DFT results

Q: What does HSE give for the (110) surface of Co-Pt compound CoPt2 (space group I4/mmm, #139) (5.7 Å thick)?
A: The work function is 5.08 eV.

Task: estimate the GGA-PBEsol result for the (100) surface of Pt-Ni-Cu compound Pt2NiCu3 (space group C2/m, #12) (11.7 Å thick).
Answer: work function 4.95 eV

Task: estimate the DFT-LDA result for a (010)-cut slab of Mo-Ru-Ni compound MoRuNi (around 8 Å in thickness, indices relative to the ordered structure's axes).
Answer: work function 4.81 eV

Q: What does GGA-PBEsol give for the (110) surface of Rh-Ag-Zn compound Rh2AgZn3 (space group P4/mmm, #123) (8.6 Å thick)?
A: The work function is 4.76 eV.

Task: estimate the GGA-PBEsol result for a neutral Se vacancy (next to 1 Sn and 2 Ti) in a sheet of TiSn2Pt2Se10 (30-atom cell).
Answer: work function 4.82 eV

Task: estimate the HSE12s+SOC result for a (001)-cut slab of lanthanum aluminum germanide (LaAlGe2) (around 7 Å in thickness, indices relative to the ordered structure's axes, outermost Al exchanged for Sn).
Answer: work function 4.10 eV

Task: estimate the r2SCAN+SOC result for the (11-20) surface of hafnium titanium vanadium nitride (HfTiV2N4) (space group R3m, #160) (4.5 Å thick).
Answer: work function 3.41 eV

Q: What does r²SCAN give for the (11-20) surface of InN2SbTi4 (space group P-6m2, #187) (6.3 Å thick)?
A: The work function is 3.71 eV.

Q: What does r²SCAN give for the (10-10) surface of Sc-Rh-Zn compound Sc3Rh4Zn (space group R-3m, #166) (5.1 Å thick)?
A: The work function is 3.66 eV.

Q: What does GGA-PBEsol give for the (001) surface of Pd-Au-Sn compound Pd3AuSn (space group C2/c, #15) (9.2 Å thick)?
A: The work function is 5.00 eV.

Q: What does HSE give for a (100) film of CaCuP2 (about 10 Å thick (on the ordered crystal's own axes), with Sr for the outermost Ca)?
A: The work function is 3.66 eV.

Q: What does GGA-PBEsol give for the (10-10) surface of ScMoO2 (space group R-3m) (4.4 Å film)?
A: The work function is 4.00 eV.

Q: What does r2SCAN+rVV10 give for the (100) surface of Mn-Pd compound MnPd10 (space group C2/m, #12) (13.4 Å thick)?
A: The work function is 4.84 eV.

Task: estimate the r²SCAN result for the (110) surface of Hf-Pd-In compound HfPd5In4 (space group P4/mmm, #123) (4.7 Å thick).
Answer: work function 4.34 eV

Q: What does HSE give for the (100) surface of Ti4CO5 (space group C2/m) (12.2 Å film)?
A: The work function is 3.10 eV.

Q: What does HSE give for the (111) surface of Zr6In2N (space group Fm-3m) (15.4 Å film)?
A: The work function is 4.14 eV.

Q: What does GGA-PBEsol give for the (11-20) surface of Ba-Ni-Cu compound Ba2NiCu (space group R3m, #160) (6.4 Å thick)?
A: The work function is 2.53 eV.

Task: estimate the optB88-vdW result for a (110) film of Ag3Al7 (about 12 Å thick ({551} on the underlying cubic axes)).
Answer: work function 4.29 eV

Q: What does HSE give for the (010) surface of Ca-Ga-Al compound Ca3Ga4Al2 (space group C2/m, #12) (4.4 Å thick)?
A: The work function is 2.64 eV.

Task: estimate the GGA-PBEsol result for the (110) surface of Ge4Mo2Si2W (space group Fmm2, #42) (8.0 Å thick).
Answer: work function 4.74 eV

Q: What does r²SCAN give for a (110)-cut slab of Pd-In compound Pd8In (approximately 12 Å thick, {100} in cubic notation, with platinum replacing the outermost palladium)?
A: The work function is 5.67 eV.

Task: estimate the DFT-LDA result for a (100)-cut slab of Y-Pd-In compound Y2Pd2In (approximately 8 Å thick).
Answer: work function 3.42 eV

Task: estimate the HSE result for the (110) surface of iridium platinum germanide (IrPtGe4) (space group I41/amd, #141) (8.4 Å thick).
Answer: work function 4.90 eV

Q: What does optB88-vdW give for the (010) surface of Ba-Au-Cu compound Ba3Au4Cu2 (space group C2/m, #12) (9.2 Å thick)?
A: The work function is 2.48 eV.